We ran LC-ωPBE-D3(BJ)/SMD//B3LYP-D4 on the breaking of the germanium–oxygen bond of Ge(OH)₃-OSiH₃, a cluster mimicking the oxide formed from SiGe, by the F⁻ ion in water (3 further explicit waters, etchant at 1 mol/L, associative path) (remark: this method missed its lab check; the change with temperature is unreliable) and found that its log10 of the per-bond transition state theory rate in s⁻¹ at 80 °C in 1 M etchant is 1.6.
We ran transition-state theory on r2SCAN+rVV10 on the reaction Si-CH3 + HCl → Si-Cl + CH4 of one molecule with one Si-CH3 bond in organosilicate glass (SiCOH) with CH3/Si = 1 (Si₂₂C₂₂O₃₃H₆₆ model) (at one 1.84 Å bond picked for a low transition state, with the attacked Si bonded to 3 O and 1 C, and the leaving C to 3 H and 1 Si at angles of 111°, 111° and 112° to the bond) (remark: not checked against measurements; the glass is a bond-switching model; may be several orders of magnitude too high; no tunnelling or back reaction) and found that its intrinsic rate constant at 25 °C with the molecule in place at the bond (log10 of the value in s⁻¹) is -16.5 and its log10 of the reaction rate per bond in s⁻¹ at 25 °C, in equilibrium with the gas at 1 bar is -16.6.
We ran HSE06 on r2SCAN+rVV10 geometries on HfO₂ in the polar orthorhombic Pca2_1 phase ((111) film at -2% biaxial strain, lowest unconstrained path found for polarization reversal in 32 formula units) (remark: not checked against measurements) and found that its activation barrier for ferroelectric switching is 28.5 meV per formula unit.
When an O atom (bonded to 2 In, 1 Ga and 1 Zn; 3.99 Å from the defect) at an O vacancy holding one H (charge +1; as H on metal; the missing O was bonded to 3 In and 1 Zn; nearest metals Zn at 1.8 Å, In at 2.2 Å, In at 2.3 Å, In at 2.5 Å and In at 3.6 Å) in In-Ga-Zn oxide (amorphous, 5:1:3 metal atomic ratio) is calculated with HSE06 on r2SCAN geometries (remark: such values missed their lab check; a learned potential made the glass), the NQCC C_Q for ¹⁷O is 2.00 MHz.